Simulation summary

Q: What does r2SCAN give for tetragonal HgRb₂O₂ (I4/mmm)?
A: The hole Frohlich coupling is 7.46 and the mean longitudinal polar phonon is 27 meV.

Task: estimate the r2SCAN+rVV10 and r2SCAN result for monoclinic CaSrBa₂Se₄ (P2/m).
Answer: hole Frohlich coupling 2.20, hole polaron binding 56 meV, hole polaron mass 0.96 m_e and mean longitudinal polar phonon 25 meV

Task: estimate the r2SCAN result for tetragonal TiCs₃F₇ (P4/mbm).
Answer: hole Frohlich coupling 19.6 and mean longitudinal polar phonon 27 meV

Q: What does r2SCAN give for hexagonal MoRh₂Ba₃O₉ (P6₃/mmc)?
A: The hole Frohlich coupling is 2.73, the hole polaron binding is 137 meV, the hole polaron mass is 5.2 m_e and the mean longitudinal polar phonon is 48 meV.